First-principles data

VAlNaCl6 in P-31c by r2SCAN+U => closest Al–Cl contact distance 2.34 angstrom, closest V–Cl contact distance 2.49 angstrom, closest Na–Cl contact distance 2.82 angstrom
Ti4HfS8 in R-3m by DFT-r2SCAN => electric field gradient V_zz at Hf 3.60 ×10²¹ V/m², asymmetry parameter of the electric field gradient at Hf 0.00, magnitude of e²qQ/h at the Hf site 293 MHz, highest ν_NQR(Hf) 62.8 MHz
ScMg2PN4 in Pmn21 by DFT-r2SCAN => avg. Bader charge (Mg) 1.70 e, avg. Bader charge (Sc) 1.92 e, avg. Bader charge (P) 3.52 e, avg. Bader charge (N) -2.21 e
Ga2Zn2Au2Ca in R-3m by DFT-r2SCAN => ε″ (interband, 0.5 eV) 68, ε″ (interband, 0.75 eV) 57, ε″ (interband, 1 eV) 50, ε″ (interband, 1.25 eV) 21, ε″ (interband, 1.5 eV) 13, ε″ (interband, 2 eV) 9.9
barium aluminate in Pnma by DFT-r2SCAN => avg. Bader charge (Ba) 1.53 e, avg. Bader charge (Al) 2.57 e, avg. Bader charge (O) -1.67 e
CuCaNaF6 in P-31c by DFT-r2SCAN => magnitude of e²qQ/h at the Ca site 3.39 MHz, highest ν_NQR(Ca) 0.727 MHz, electric field gradient V_zz at Cu -0.35 ×10²¹ V/m², asymmetry parameter of the electric field gradient at Cu 0.00, magnitude of e²qQ/h at the Cu site 1.87 MHz, highest ν_NQR(Cu) 0.935 MHz
CuRhMg4 in P4/mmm by DFT-r2SCAN => number of electrons in occupied 4d states per Rh atom 8.9, occupied Rh 4d band center relative to the Fermi level -2.10 eV, number of electrons in occupied 3d states per Cu atom 9.9, occupied Cu 3d band center relative to the Fermi level -3.20 eV
SnPdSr2 in Amm2 by DFT-r2SCAN => product of resistivity and electron mean free path along the least favourable axis 65.6 ×10⁻¹⁶ Ω m²
La8CuSi2 in C2/m by DFT-r2SCAN => stiffness matrix element C46 0.8 GPa
AuCaSb in P63mc by DFT-r2SCAN => magnitude of e²qQ/h at the Sb site 173 MHz, highest ν_NQR(Sb) 51.9 MHz
AlPdMg2 in P63/mmc by DFT-r2SCAN => optical dielectric constant (real part, 633 nm) -3.7, imaginary part of the dielectric function at 633 nm 23
RuCaO4 in I41/amd by DFT-r2SCAN => average spin moment m_s per Ru site including the moments it induces 1.89 Bohr magnetons